Simulation summary

With GLLB-SC, we obtain for Be2SSe (space group P-4m2, #115) (pressure: 4 GPa) a calculated lowest direct bandgap of 4.161 eV.
Calculations on AuNaS2 (space group C2/m, #12) with WC (remark: doubtful: the gap is so narrow that the bands may be crossed or inverted) yield a calculated lowest direct bandgap of 1.097 eV.
With HSE06 hybrid DFT, we obtain for Al3YSc4N8 (space group R3m, #160) a calculated lowest direct bandgap of 2.399 eV and a m_h* (harmonic average over directions) of 0.431 m_e.
Calculations on CdSiP2 (space group I-42d) with evGW0@r2SCAN yield a calculated lowest direct bandgap of 1.935 eV. Measurements on it find a smallest direct gap of 2.71 eV (300 K, reflectance spectra).